Calculated properties

Calculations on an O atom (bonded to 1 In and 2 Ga; 3.75 Å from the defect) at interstitial H (charge -1; as H on metal; nearest metals Ga at 1.7 Å, Ga at 1.9 Å, In at 3.3 Å, Ga at 3.4 Å and Ga at 3.4 Å) in a-In-Ga-O (cation ratio In:Ga = 1:2) with r²SCAN (remark: such values missed their lab check; a learned potential made the glass; usually not the lowest form at this charge) yield a ¹⁷O NMR quadrupolar coupling parameter C_Q of 4.64 MHz and an EFG asymmetry parameter η of 0.58.

With r2SCAN+rVV10//rev-vdW-DF2, we obtain for the surface reaction N₂H₄(ads) → 2 NH₂(ads) on Ir(211) with NH preadsorbed at a coverage of 9.1 nm⁻² (1.09 nm² of surface per periodic cell) (remark: the same calculation in rev-vdW-DF2 missed its lab check on clean surfaces' barriers; the barrier may be too high, as the path starts above the reactants' lowest state; the saddle has no imaginary mode on a rigid slab; the layer rearranges into a higher form than its reference, and a lower one may exist; the barrier may be too low, as DFT didn't follow the whole path; any barrier to entering the layer is left out) an energy of the activated complex relative to the reactant in the gas phase of -0.35 eV.

With HSE06 on r2SCAN geometries, we obtain for an O atom (bonded to 1 In, 1 Ga and 1 Zn; 2.83 Å from the defect) at an O vacancy (charge 0; the missing O was bonded to 1 In and 2 Ga; nearest metals Ga at 1.8 Å, In at 1.8 Å, Ga at 2.6 Å, Ga at 3.3 Å and Ga at 3.3 Å) in amorphous 1:4:1 indium-gallium-zinc oxide (remark: such values missed their lab check; a learned potential made the glass) a ¹⁷O NMR quadrupolar coupling parameter C_Q of 5.65 MHz.

With r²SCAN, we obtain for an O atom (bonded to 2 In and 1 Ga; 2.88 Å from the defect) at interstitial H (charge -1; as H on metal; nearest metals In at 1.8 Å, In at 2.1 Å, Ga at 2.7 Å, Ga at 2.8 Å and In at 3.2 Å) in amorphous In-Ga-Zn oxide (In:Ga:Zn = 2:3:1) (remark: such values missed their lab check; a learned potential made the glass; the structure isn't a minimum in HSE06; usually not the lowest form at this charge; includes a lasting rearrangement of the glass) a ¹⁷O NMR quadrupolar coupling parameter C_Q of 4.88 MHz and an EFG asymmetry parameter η of 0.32.